Calculated properties

DFT (PBEsol) predicts that the In_Ga defect in Mn₃Ga [P2₁/m] (1 in 8) (remark: doubtful) has a substitution energy of 1.48 eV.

DFT (PBEsol) predicts that ZnAlNO (100) [Pca2₁] (5.5 Å film) has an ionization potential of 5.55 eV.

HSE06 hybrid DFT gives Ni₃Si (311) [Pm3̄m] (6.3 Å film) a work function of 4.70 eV.

HSE06 hybrid DFT gives CdHg2Se2Te [Cmc21] a calculated band gap of 0.46 eV.

MS-B86bl predicts that Fe₉ReGe₈ [P6̄2m] (far pair) has a density of states within about 0.4 eV of the Fermi level of 0.658 states/eV per atom, a spin polarisation near the Fermi level of -21.54 %, a net spin moment of the cell of 29.5 μB and a largest spin moment on one atom of 1.820 μB.

r2SCAN meta-GGA gives Ag11CuSn3Sb [Pmm2] a density of states within about 0.4 eV of the Fermi level of 0.255 states/eV per atom.

DFT (PBEsol) gives the Mn_Ti defect in Tl₂InTiCl₆ [R3̄] (1 in 4) a calculated gap between filled and empty levels of 0.000 eV.

vdW-DF predicts that the neutral Cuᵢ defect in LaY₂Cu₂Al₇ [C2/m] (36-atom cell, from the pure elements) (remark: doubtful: it includes the strain energy of another functional's geometry) has a formation energy of 2.80 eV.

MACE-MPA-0 (machine-learned potential) predicts that ZrW₂CrMo₂N₆ [P312] has a volume of 10.2 Å³/atom.

HSE06 hybrid DFT predicts that Cd₂Hg₂ZnSe₅ [Cm] has a volume of 27.9 Å³/atom.

r2SCAN+SOC gives Ga₃NAsSb (010) [Cm] (7.6 Å film) (remark: doubtful: it includes the strain energy of another functional's geometry) a surface energy of 0.41 J/m2.

r2SCAN+rVV10 gives PbRu₂O₆ [P3̄1m] a volume of 13.0 Å³/atom.

HSE12 gives BiNbO₄ [I4₁/a] a calculated band gap of 4.50 eV. Experiment gives BiNbO4 (phase not stated) a band gap of 2.6 eV.

optB88-vdW gives a (110) film of Sr2Cu (about 8 Å thick, with Au for the outermost Cu) a density of states within about 0.2 eV of the Fermi level of 1.021 states/eV per atom.

r2SCAN+rVV10 gives HfNi₂As₂ (112̄0) [P3̄m1] (7.9 Å film) a work function of 4.66 eV.

r2SCAN meta-GGA predicts that the (001) surface of BaMg2Au [Cmcm] (4.2 Å film) has a surface energy of 0.70 J/m2.